tetragonal Pd12TaY3 (P4/mmm)
functional: rMS-RPBEl
near-Fermi-level density of states (DOS, window half-width ≈ 0.4 eV): 0.351 states/eV per atom

tetragonal Cu2Pd9Mg (P4/mmm)
functional: optPBE-vdW
near-Fermi-level density of states (DOS, window half-width ≈ 0.4 eV): 0.893 states/eV per atom

tetragonal NbTiSc2Ge2 (P-4m2), Ta atom occupying a Sc lattice site, 1 of 8 replaced
functional: WC
near-Fermi-level density of states (DOS, window half-width ≈ 0.4 eV): 0.747 states/eV per atom

hexagonal FeMn (P-6m2), Al atom occupying a Fe lattice site, 1 of 18 replaced
functional: r²SCAN+rVV10
near-Fermi-level density of states (DOS, window half-width ≈ 0.4 eV): 1.133 states/eV per atom

hexagonal Ga2CoHf6 (P-62m)
functional: DFT-PBEsol
near-Fermi-level density of states (DOS, window half-width ≈ 0.4 eV): 0.981 states/eV per atom

rock-salt InP (Fm-3m), Hf substituting for In, 12.5% Hf
functional: hybrid DFT (HSE06)
near-Fermi-level density of states (DOS, window half-width ≈ 0.4 eV): 0.230 states/eV per atom

triclinic W2Nb2Se7Te (P1)
functional: optB88-vdW
near-Fermi-level density of states (DOS, window half-width ≈ 0.4 eV): 0.509 states/eV per atom

tetragonal AlNbC (P4/nmm)
functional: DFT-PBEsol
near-Fermi-level density of states (DOS, window half-width ≈ 0.4 eV): 0.411 states/eV per atom

hexagonal Ir2Y (P6_3/mmc), Ta atom occupying an Y lattice site, 25% Ta doping
functional: TM
near-Fermi-level density of states (DOS, window half-width ≈ 0.4 eV): 0.697 states/eV per atom

monoclinic Sb4Se3 (C2/m), Cl atom occupying a Se lattice site (site 3 of 3), 1 of 18 replaced
functional: vdW-DF2
near-Fermi-level density of states (DOS, window half-width ≈ 0.4 eV): 0.224 states/eV per atom

tetragonal CdTlAg8Sc10 (I4/mmm)
functional: DFT (r2SCAN)
near-Fermi-level density of states (DOS, window half-width ≈ 0.4 eV): 0.835 states/eV per atom
energy relative to the composition-weighted average of Sc5Ag4Cd and Sc5Ag4Tl in their P4/mmm forms: -3.863 meV/atom

orthorhombic RuTiGe (Pnma), neutral Ge antisite on the Ti site, 24-atom supercell
functional: SOGGA
near-Fermi-level density of states (DOS, window half-width ≈ 0.4 eV): 0.537 states/eV per atom

Nb5As4 (I4/m), V substituting for Nb (12-fold site), 1 in 15
functional: DFT-PBEsol
near-Fermi-level density of states (DOS, window half-width ≈ 0.4 eV): 0.425 states/eV per atom

orthorhombic AlMnSc (Imma), neutral Sc antisite on the Mn site, 36-atom supercell
functional: r²SCAN+rVV10
near-Fermi-level density of states (DOS, window half-width ≈ 0.4 eV): 0.900 states/eV per atom
spin polarisation near the Fermi level: -36.53 %
net spin magnetic moment per cell: 25.33 μ_B
maximum site-projected spin moment: 3.077 μ_B

tetragonal Ti5ZrN6 (P4/mmm), neutral native N interstitial, 48-atom supercell
functional: hybrid DFT (HSE06)
near-Fermi-level density of states (DOS, window half-width ≈ 0.4 eV): 0.306 states/eV per atom

tetragonal AlInCu2Ni2Ti2 (P-4m2), W atom occupying a Ti lattice site (14-fold site), 1 of 8 replaced
functional: DFT (r2SCAN)
near-Fermi-level density of states (DOS, window half-width ≈ 0.4 eV): 0.405 states/eV per atom

orthorhombic Ga3InZn4Ca2 (C222)
functional: hybrid DFT (HSE06)
near-Fermi-level density of states (DOS, window half-width ≈ 0.4 eV): 0.295 states/eV per atom

trigonal In2Zr8C3N3 (P-3m1), Pb atom occupying a Zr lattice site (next to 6 C), 1 of 24 replaced
functional: DFT (r2SCAN)
near-Fermi-level density of states (DOS, window half-width ≈ 0.4 eV): 0.306 states/eV per atom

tetragonal Mn2LaSr2O7 (I4mm), neutral missing O atom (site 4 of 5), 48-atom supercell
functional: WC
near-Fermi-level density of states (DOS, window half-width ≈ 0.4 eV): 0.147 states/eV per atom
spin polarisation near the Fermi level: 44.82 %
net spin magnetic moment per cell: 29.86 μ_B
maximum site-projected spin moment: 3.381 μ_B

hexagonal CoTiSi (P-62m), Cu atom occupying a Si lattice site (next to 6 Co and 3 Ti), 1 of 9 replaced
functional: DFT-PBEsol
near-Fermi-level density of states (DOS, window half-width ≈ 0.4 eV): 0.734 states/eV per atom

cubic Rh3Nb (Pm-3m), Si atom occupying a Rh lattice site, 4.17% Si doping
functional: vdW-DF-cx
near-Fermi-level density of states (DOS, window half-width ≈ 0.4 eV): 0.566 states/eV per atom

Mg2Cu3Zn (P63/mmc), neutral Zn-on-Mg antisite, 36-atom cell
functional: DFT (r2SCAN)
near-Fermi-level density of states (DOS, window half-width ≈ 0.4 eV): 0.330 states/eV per atom

tetragonal Mo2W2GeSi7 (P4mm)
functional: r²SCAN+SOC
near-Fermi-level density of states (DOS, window half-width ≈ 0.4 eV): 0.115 states/eV per atom

AlB2-type zirconium diboride
functional: BLYP
near-Fermi-level density of states (DOS, window half-width ≈ 0.4 eV): 0.106 states/eV per atom

monoclinic Sn3Cu4SiP8 (C2)
functional: DFT (r2SCAN)
near-Fermi-level density of states (DOS, window half-width ≈ 0.4 eV): 0.443 states/eV per atom

D019 WIr3 (P63/mmc), Ta substituting for Ir, 1 in 18
functional: optB88-vdW
near-Fermi-level density of states (DOS, window half-width ≈ 0.4 eV): 0.605 states/eV per atom

ScZr2Zn3 (P4/mmm), neutral Zn vacancy (next to 4 Sc and 4 Zr), 24-atom cell
functional: vdW-DF-cx
near-Fermi-level density of states (DOS, window half-width ≈ 0.4 eV): 0.856 states/eV per atom

hexagonal Hf5Si4 (P6_3/mcm), As atom occupying a Si lattice site (8-fold site), 12.5% As doping
functional: GAM
near-Fermi-level density of states (DOS, window half-width ≈ 0.4 eV): 0.395 states/eV per atom

rhombohedral MoTaS4 (R3m), Sb atom occupying a Ta lattice site, 1 of 4 replaced
functional: DFT (LDA)
remark: doubtful
near-Fermi-level density of states (DOS, window half-width ≈ 0.4 eV): 0.261 states/eV per atom

hexagonal NiNbB (P-62m), Hf atom occupying a Nb lattice site, 1 of 9 replaced
functional: DFT-PBEsol
remark: doubtful: the average over energy may be far from the value at the Fermi level itself, and can even change the other way
near-Fermi-level density of states (DOS, window half-width ≈ 0.4 eV): 0.621 states/eV per atom

tetragonal AgNi2Ti2 (P4/mbm), Ta atom occupying a Ti lattice site, 1 of 12 replaced
functional: GAM
near-Fermi-level density of states (DOS, window half-width ≈ 0.4 eV): 1.048 states/eV per atom

trigonal dizirconium carbide (Zr2C) (P-3m1)
functional: DFT (r2SCAN)
near-Fermi-level density of states (DOS, window half-width ≈ 0.4 eV): 0.734 states/eV per atom